DFT results

ωB97M-V/SMD//B3LYP-D4 gives the first intermediate in the aqueous cleavage of the Si-Si bond of SiH-Si at a corner of a ten-atom cage cut from silicon and capped with H, as on a (111) face (a cluster model of silicon) by HF2⁻ with NH4⁺ (3 further explicit waters, etchant at 1 mol/L, its parts already together, associative path; at this point: adduct) a Si-Si Wiberg bond order (bond to the leaving group) of 0.96, an intrinsic atomic orbital charge on the central Si of 0.39 e, an intrinsic atomic orbital charge on the leaving Si of 0.20 e and a Si-F Wiberg bond order (new bond) of 0.27. ωB97M-V/SMD//B3LYP-D4 predicts that the first intermediate in the aqueous cleavage of the Si-Si bond of Si(SiH3)F2-SiH3 (a cluster model of silicon) by OH⁻ (no further explicit waters, etchant at 1 mol/L, associative path; at this point: adduct) has a Si-Si Wiberg bond order (bond to the leaving group) of 0.90, an intrinsic atomic orbital charge on the central Si of 1.22 e, an intrinsic atomic orbital charge on the leaving Si of 0.28 e and a Si-O Wiberg bond order (new bond) of 0.69.